Computed values

| Compound | Case | Method | Remark | Change in apparent activation energy relative to the clean surface, both measured from the gas phase [eV] |
|---|---|---|---|---|
| reaction Ru(EtCp)2* → Ru(cyclo[C(CH2CH3)CCHCHCH])(EtCp)* + H* on Ru(10-15) precovered with 5.9 O per nm² | slab area 1.69 × 10⁻¹⁴ cm² per cell | optB88-vdW//rev-vdW-DF2 | the same calculation in rev-vdW-DF2 missed its lab check on clean surfaces' barriers; the layer rearranges into a higher form than its reference, and a lower one may exist; the search may have missed a lower arrangement of the layer; it binds differently on the clean surface | 0.90 |
| reaction Rh(EtCp)(chd)* → Rh(cyclo[CH2CHCHCHCHCH])(EtCp)* + H* on Rh(111) precovered with 5.7 NH per nm² | 1.57 nm² cell, chd: 1,3-cyclohexadiene | optB88-vdW//rev-vdW-DF2 | the same calculation in rev-vdW-DF2 missed its lab check on clean surfaces' barriers; it binds differently on the clean surface | 0.92 |
| CH3OH* → CH2OH* + H* on Mo(110) precovered with 1.7 C6H6/nm² | slab area 1.75 × 10⁻¹⁴ cm² per cell | optB88-vdW//rev-vdW-DF2 | the same calculation in rev-vdW-DF2 missed its lab check on clean surfaces' barriers; the clean surface's cell may differ in width | 0.04 |
| reaction Ti(N(CH3)2)2Cl2* → Ti(N(CH3)2)Cl2* + N(CH3)2* on Si-terminated C54-TiSi2(111) precovered with 7.3 CH3 per nm² | slab area 1.36 × 10⁻¹⁴ cm² per cell | optB88-vdW//rev-vdW-DF2 | the same calculation in rev-vdW-DF2 missed its lab check on clean surfaces' barriers; the layer has a lower arrangement that the search missed; the surface itself rearranges; counts from the reactant's rearranged layer; the top may be too high, as its layer is in a higher form than the reactant's; may include a further rebuilding of the surface; a lower path, on which other bonds change too, may exist; it binds differently on the clean surface | 4.16 |
| adsorbed SiCl4 → adsorbed SiCl3 + adsorbed Cl on Co/Si-terminated CoSi(100) bearing 0.6 iPr-dad ligands per nm² | 1.56 nm² cell, iPr-dad: 1,4-diisopropyl-1,4-diazabutadiene | RPBE//rev-vdW-DF2 | DFT didn't follow the whole path; the clean surface's cell may differ in width | -0.08 |
| the reaction SiH3Cl* → SiH2Cl* + H* on Si-terminated CoSi2(111) precovered with 1.8 PF3 per nm² | 1.12 nm² cell | RPBE//rev-vdW-DF2 | the saddle is mainly another motion than the bond's breaking; DFT didn't follow the whole path; the clean surface's value is doubtful | 0.27 |